DFT results

## AlAs (Pa-3)
r2SCAN results
lattice constant a: 6.968 Å
density: 4.002 g/cm³
mean distance to the nearest neighbour: 2.409 Å
shortest distance between two atoms: 2.409 Å
expt.: AlAs (F-43m): density 3.79 g/cm³ (298 K)

## HfPtGe2 (Pmn21), (100) surface, 5.7 Å film
r2SCAN results
remark: doubtful
density of states within about 0.2 eV of the Fermi level: 0.263 states/eV per atom

## In₃AlO₆ (R3, rhombohedral)
HSE06@PBE results
calculated widest gap near the Fermi level: 3.109 eV
calculated gap between filled and empty levels: 3.109 eV

## WMo2Si6 (C222), (001) surface, 6.6 Å film
r2SCAN results
work function: 4.23 eV